{"compound": "NiYLiF6", "space_group": "P4_2nm", "method": "r²SCAN+U", "ρ_calc [g/cc]": 3.96, "energy above the lowest-energy combination of other phases [meV atom⁻¹]": 82}
{"compound": "Cu2CoO4", "space_group": "C2/m", "method": "r²SCAN+U", "ρ_calc [g/cc]": 5.90, "energy above the lowest-energy combination of other phases [meV atom⁻¹]": 122}
{"compound": "Pb2CuP2O8", "space_group": "P-1", "method": "r²SCAN+U", "ρ_calc [g/cc]": 5.76, "energy above the lowest-energy combination of other phases [meV atom⁻¹]": 4}
{"compound": "CrY2SbO7", "space_group": "Imma", "method": "r²SCAN", "ρ_calc [g/cc]": 5.82, "energy above the lowest-energy combination of other phases [meV atom⁻¹]": -9, "cohesive energy [eV per atom]": 6.01}
{"compound": "Ruddlesden–Popper Ti2Sr3O7", "method": "r²SCAN", "ρ_calc [g/cc]": 5.05, "energy above the lowest-energy combination of other phases [meV atom⁻¹]": -2, "cohesive energy [eV per atom]": 6.28}
{"compound": "TiSi2O6", "space_group": "C2/c", "method": "r²SCAN", "ρ_calc [g/cc]": 3.17, "energy above the lowest-energy combination of other phases [meV atom⁻¹]": 24, "cohesive energy [eV per atom]": 6.55}
{"compound": "SrBa8B6N12", "space_group": "Pm-3m", "method": "r²SCAN", "ρ_calc [g/cc]": 4.65, "energy above the lowest-energy combination of other phases [meV atom⁻¹]": -2, "cohesive energy [eV per atom]": 5.41}
{"compound": "HoCrO3", "space_group": "Pnma", "method": "r²SCAN", "ρ_calc [g/cc]": 8.17, "energy above the lowest-energy combination of other phases [meV atom⁻¹]": -60}
{"compound": "HgAg2SiTe3S", "space_group": "Cm", "method": "r²SCAN+rVV10", "ρ_calc [g/cc]": 6.26, "energy above the lowest-energy combination of other phases [meV atom⁻¹]": 66, "cohesive energy [eV per atom]": 2.98}
{"compound": "HgMg14CuO16", "space_group": "Pmmm", "method": "r²SCAN+U", "ρ_calc [g/cc]": 4.59, "energy above the lowest-energy combination of other phases [meV atom⁻¹]": 66}
{"compound": "Ga2HgO4", "space_group": "Fd-3m", "method": "r²SCAN", "ρ_calc [g/cc]": 8.17, "energy above the lowest-energy combination of other phases [meV atom⁻¹]": 48, "cohesive energy [eV per atom]": 4.06}
{"compound": "B2 CaCd", "space_group": "Pm-3m", "method": "r²SCAN", "ρ_calc [g/cc]": 4.55, "energy above the lowest-energy combination of other phases [meV atom⁻¹]": -41, "cohesive energy [eV per atom]": 1.95, "DOS at EF [per eV per atom]": 0.59}